compound, system, theory, remark, result
(0001) surface of β-Si3N4 covered with NH2 (6.0 nm⁻²) and NH (6.0 nm⁻²), "reaction N-H* + AlBr3 → N-AlBr2* + HBr (first ligand exchange), simulation cell of area 1.50 nm²", r²SCAN+rVV10, not checked against measurements, "binding energy of the reactant to the surface (negative if bound) -2.38 eV; ΔE_rxn (separated reactants → separated products) -0.56 eV; final-state energy with the by-product desorbed, referenced to the isolated reactants (best site found) -0.79 eV; reaction energy ΔE from non-interacting reactants to adsorbed products, desorption not included -1.00 eV; gaseous product desorption energy 0.44 eV"
amorphous Ga-Zn oxide (Ga:Zn = 1:5), "O atom (bonded to 4 Zn; 2.78 Å from the defect) at an O vacancy holding one H (charge -1; as H on metal; the missing O was bonded to 1 Ga and 3 Zn; nearest metals Ga at 1.6 Å, Zn at 1.7 Å, Zn at 2.1 Å, Zn at 2.2 Å and Zn at 3.0 Å)", r2SCAN, "such values missed their lab check; a learned potential made the glass; it may ionize in a larger cell; metals trap two of the electrons, and in HSE06 such forms are almost never as stable as charge +1", C_Q (e²qQ/h) of ¹⁷O -1.81 MHz; asymmetry parameter of the nuclear quadrupole interaction 0.40
gaseous Fe(cod), "name: (1,5-cyclooctadiene)iron", binary-encounter-Bethe (BEB) theory on G0W0 levels//ωB97X-D3(BJ), not checked against measurements; spin-contaminated, total electron impact ionisation cross-section at 50 eV 26.2 Å²; total electron impact ionisation cross-section at 70 eV 27.6 Å²; total electron impact ionisation cross-section at 100 eV 27.0 Å²; total electron impact ionisation cross-section at 200 eV 21.8 Å²; total electron impact ionisation cross-section at 500 eV 13.1 Å²; total electron impact ionisation cross-section at 1000 eV 8.06 Å²
"GaN (wurtzite), Li content 8.33% and Ti content 16.7% of cation sites", "zero stress, single Ga36Ti8Li4N48 SQS, homogeneous polarization switching via the nonpolar h-BN-like phase", r²SCAN+rVV10, this method missed its lab check; real films switch at far lower fields, "intrinsic coercive field from the maximum slope of the switching path, forward 26.2 MV/cm; backward-switching intrinsic E_c, from the steepest gradient of the energy–polarization path 27.8 MV/cm"